DFT results

With PBEsol on HSE06 geometries, we obtain for Ge on Si's site next to Zn on Si's site in diamond cubic Si [Fd-3m] (charge 0, spin 1, about Cs symmetry, nucleus: Si with 4 Si at 2.36 to 2.37 Å, 6.68 Å from the atom with the most spin, mean of 2 alike) (remark: the ground state is unsure; the isotropic part lacks core polarization) an A<sub>iso</sub>(²⁹Si) of -4.74 MHz and a b(²⁹Si) (A∥ = a + 2b) of -1.88 MHz.